| Formula | Symmetry | Case | Theory | Remark | Result |
|---|---|---|---|---|---|
| ScIn2Ga3N6 | P3m1 | - | DFT (r2SCAN) | - | a-axis lattice constant 3.358 Å; unit-cell parameter c 16.30 Å |
| NaHf2N3 | P-3m1 | O substituting for N (3-fold site), 16.7% O | hybrid DFT (HSE06) | - | computed largest gap near E$_F$ 1.745 eV; computed E$_{LUMO}$ − E$_{HOMO}$ 0.000 eV |
| Ag2CdGeS4 | Pna21 | Pb substituting for Ge, 1 in 4 | SG4 | doubtful: it includes the strain energy of another functional's geometry | substitution energy 1.26 eV |
| NaCoF3 | Pnma | (100) surface, 11.2 Å film | hybrid DFT (HSE06) | not the ground state | average distance from each atom to its closest neighbor 2.045 Å; slab thickness between the outermost nuclei 10.40 Å; shortest interatomic distance d$_{min}$ 1.911 Å |